HSE06 (relaxed in HSE06) predicts that interstitial H in amorphous In-Ga-Mg oxide (In:Ga:Mg = 1:1:1) (Fermi level at the conduction band minimum, against ½H2) (remark: a learned potential made the glass; not checked against measurements) has a standard deviation over sites of the formation energy (charge +1) of 0.27 eV and a standard deviation over sites of the formation energy (charge -1, counting only the hydride at -1) of 0.26 eV.
DD-PBE0 predicts that oxygen interstitial (O_i) in a-InGaZnO4 quenched at a rate of 3 K/ps (Fermi level at the conduction band minimum, against ½O2) (remark: a learned potential made the glass; not checked against measurements, and a related check on crystals missed) has a standard deviation over sites of the formation energy (charge -2) of 0.34 eV.
HSE06 (relaxed in HSE06) gives a V_O filled by one H in amorphous In-Si-O, In:Si = 5:1 (Fermi level at the conduction band minimum, against ½O2 and ½H2) (remark: a learned potential made the glass; not checked against measurements) a standard deviation over sites of the formation energy (charge +1) of 0.41 eV.
HSE06 (relaxed in HSE06) gives oxygen vacancy (V_O) in amorphous indium tantalum oxide with In:Ta = 5:1 (Fermi level at the conduction band minimum, against ½O2) (remark: a learned potential made the glass; not checked against measurements; single trapped electrons weren't searched, and may be lower in hybrids; some of its traps are shallow in r2SCAN, and may ionise in a larger cell; at some sites another trap is over 1 eV lower) a standard deviation over sites of the formation energy (charge 0) of 0.64 eV.
HSE06 (relaxed in HSE06) gives interstitial F in amorphous Ga-Zn oxide (Ga:Zn = 2:1) (Fermi level at the conduction band minimum, against ½F2) (remark: a learned potential made the glass; not checked against measurements) a standard deviation over sites of the formation energy (charge -1) of 0.32 eV.
HISS gives H interstitial in amorphous In-Ga-Sn-O (In:Ga:Sn = 4:1:1) (Fermi level at the conduction band minimum, against ½H2) (remark: a learned potential made the glass; not checked against measurements; some of its traps are shallow in r2SCAN, and may ionise in a larger cell) a standard deviation over sites of the formation energy (charge -1) of 0.64 eV.
HSE06 gives oxygen vacancy (V_O) in amorphous indium tin oxide with In:Sn = 5:1 (Fermi level at the conduction band minimum, against ½O2) (remark: a learned potential made the glass; not checked against measurements; some of its traps are shallow in r2SCAN, and may ionise in a larger cell; at some sites another trap is over 1 eV lower) a standard deviation over sites of the formation energy (charge 0) of 0.79 eV.